According to r2SCAN+rVV10 with HSE06 band edges, a fluorine-on-selenium substitution in WMoSe4 in Cmm2, #35 (4e site (0, 0.12, 0.33)) has a PL FWHM (300 K, hole capture, initial charge 0) of 0.34 eV.
According to r2SCAN with HSE06 band edges, Zr on Lu's site in LuBiO3 in C2/c (site 4c at 0.25 0.25 0) has a PL FWHM (300 K, hole capture, initial charge 0) of 0.69 eV.
At the r2SCAN with HSE06 band edges level, a vacant sulfur site in LiAg2PS4 in I-42m, #121 shows an emission FWHM at 300 K for electron capture in charge state +1 of 0.48 eV.
According to r2SCAN+rVV10 with HSE06 band edges, a vacant molybdenum site in MoSeS in P-3m1, #164 (remark: further charges may be stable) has a PL FWHM (300 K, hole capture, initial charge -2) of 0.17 eV.
According to r2SCAN with HSE06 band edges, a lithium-on-magnesium substitution in benitoite-type KMgP3O9 (remark: further charges may be stable) has an emission FWHM at 300 K for electron capture in charge state 0 of 0.88 eV.
According to r2SCAN with HSE06 band edges, a vacant oxygen site in ilmenite-type CaSnO3 (remark: further charges may be stable) has a PL FWHM (300 K, hole capture, initial charge +1) of 0.67 eV.
At the r2SCAN with HSE06 band edges level, a nitrogen-on-oxygen substitution in CaAu2O4 in I41/a, #88 shows a PL FWHM (300 K, hole capture, initial charge -1) of 0.36 eV.
At the r2SCAN with HSE06 band edges level, Al on Si's site in SiO2 in C2221 (remark: further charges may be stable) shows an emission FWHM at 300 K for electron capture in charge state 0 of 0.87 eV.